Simulation summary

gas-phase dissociation Se(OH)(OiPr)⁺ → Se(OiPr) + OH⁺ by ωB97M-V//ωB97X-D3(BJ) (remark: not checked against measurements; the ion is at best metastable) → ΔE_diss(0 K) 7.59 eV
gas-phase dissociation FeI2(CO)3⁺ (rearranged) → FeI2(CO)2 + CO⁺ by ωB97M-V//ωB97X-D3(BJ) (remark: not checked against measurements; a ground state's spin is unsure; spin-contaminated; lacks the spin-orbit correction) → ΔE_diss(0 K) 5.72 eV
gas-phase dissociation ZnEt2(PMe3)⁻ (in loosely held pieces) → ZnEt(PMe3) + C2H5⁻ by ωB97M-V//ωB97X-D3(BJ) (remark: not checked against measurements; the ion is at best metastable; a dipole-bound anion wouldn't show in this basis) → ΔE_diss(0 K) 2.52 eV
gas-phase dissociation MoOCl(NEtMe)⁻ → MoOCl + NEtMe⁻ by ωB97M-V//ωB97X-D3(BJ) (remark: not checked against measurements) → ΔE_diss(0 K) 4.17 eV
loss of CO⁺ from gaseous Mo(CO)4(PH3)⁺ to leave neutral Mo(CO)3(PH3) by ωB97M-V//ωB97X-D3(BJ) (remark: not checked against measurements; far from the other functionals) → ΔE_diss(0 K) 8.40 eV
breakup of the free negative ion GaF3⁻ into GaF2⁻ and F fragments by ωB97M-V//ωB97X-D3(BJ) (remark: not checked against measurements) → ΔE_diss(0 K) 4.00 eV
unimolecular decomposition RhBr4⁻ → Br⁻ + RhBr3 in vacuum by ωB97M-V//ωB97X-D3(BJ) (remark: not checked against measurements; a ground state's spin is unsure) → ΔE_diss(0 K) 2.79 eV
gas-phase dissociation CH2FCHF⁻ (in loosely held pieces) → CHF=CHF + H⁻, parent molecule: 1,2-difluoroethyl radical by ωB97M-V//ωB97X-D3(BJ) (remark: not checked against measurements) → ΔE_diss(0 K) 2.95 eV
the gas-phase dissociation SiF(NCO)⁺ → SiF⁺ + NCO by ωB97M-V//ωB97X-D3(BJ) (remark: not checked against measurements) → ΔE_diss(0 K) 2.31 eV
the gas-phase dissociation GaMe2(OAc)⁻ (rearranged) → GaMe2⁻ + OAc by ωB97M-V//ωB97X-D3(BJ) (remark: not checked against measurements; the ion is at best metastable) → ΔE_diss(0 K) 3.90 eV
the gas-phase dissociation SiH2FBr⁻ → SiHFBr + H⁻ by ωB97M-V//ωB97X-D3(BJ) (remark: not checked against measurements) → ΔE_diss(0 K) 3.26 eV
Mo(C2H4)(CO)2⁻(g) → Mo(CO)2⁻(g) + C2H4(g) by ωB97M-V//ωB97X-D3(BJ) (remark: not checked against measurements) → ΔE_diss(0 K) 1.74 eV
gas-phase dissociation AlMe2(NH2)⁺ → AlMe2 + NH2⁺ by ωB97M-V//ωB97X-D3(BJ) (remark: not checked against measurements) → ΔE_diss(0 K) 6.91 eV
gas-phase dissociation SnMeF3⁺ → SnF3 + CH3⁺ by ωB97M-V//ωB97X-D3(BJ) (remark: not checked against measurements) → ΔE_diss(0 K) 1.26 eV
gas-phase dissociation SnMe3(SiH3)⁻ → SnMe2(SiH3) + CH3⁻ by ωB97M-V//ωB97X-D3(BJ) (remark: not checked against measurements; the ion is at best metastable) → ΔE_diss(0 K) 2.57 eV
the gas-phase dissociation SiH(NMe2)3⁺ → Si(NMe2)3⁺ + H by ωB97M-V//ωB97X-D3(BJ) (remark: not checked against measurements) → ΔE_diss(0 K) 1.41 eV